{"formula": "clean Cu(111)", "case": "surface Cu atom (bonded to 9 Cu, and to Cl of the adsorbate; level with the adsorbate-free surface's top heavy atom; one of 9 alike) beside the adsorbed product of the step MoCl3* → MoCl2* + Cl* (earlier: MoCl5 dissociates at its bond to Cl, then the fragment gives Cl to the face), adsorbate coverage of 1.14 per nm²", "xc": "r²SCAN on r²SCAN+rVV10 geometries", "remark": "the product may have lower forms", "ground-state q_Bader(Cu) [e]": 0.15, "Cu Bader charge (core-hole state, incl. hole charge) [e]": 0.65, "full span of initial-state Cu 2p3/2 XPS shifts within the set of like atoms (highest − lowest) [eV]": 0.14}